Computed values

HSE gives tetragonal HfZrGe in P4/nmm a formation energy of -0.67 eV/atom.
MACE-MPA-0 (machine-learned potential) predicts that Mn2HgSeTe2 in Cm (remark: not the ground state) has a volume of 31.9 Å³/atom.
GGA-PBEsol predicts that trigonal Cd2Zn2STe3 in P3m1 has an elastic constant C44 of 14.25 GPa, a Poisson's ratio (Hill average) of 0.348, a longitudinal speed of sound in a polycrystal of 3.489 km/s, a transverse speed of sound in a polycrystal of 1.683 km/s and an elastic Debye temperature of 184.0 K.
LDA gives cubic Au3VTe4 in P-43m a lowest optical phonon at the zone centre (negative if imaginary) of 36.65 cm⁻¹.
r²SCAN predicts that orthorhombic YNiB2 in Amm2 has a density of states within about 0.4 eV of the Fermi level of 0.504 states/eV per atom, a shear modulus (Hill average) of 62.58 GPa, a Young's modulus (Hill average) of 162.6 GPa, a highest zone-centre vibration of the computed cell of 1028 cm⁻¹, a Poisson's ratio (Hill average) of 0.299 and a longitudinal speed of sound in a polycrystal of 6.508 km/s.
HSE predicts that YZr3 in P4/mmm has a volume of 25.7 Å³/atom.
SevenNet-l3i5 (machine-learned potential) predicts that hexagonal Ta4Cr3 in P6/mmm has a lowest optical phonon at the zone centre (negative if imaginary) of 76.60 cm⁻¹.
GGA-PBEsol gives Mg2Zn3SSe4 in R3m (remark: doubtful) a lattice thermal conductivity along the c axis at 300 K of 7.033 W/(m K).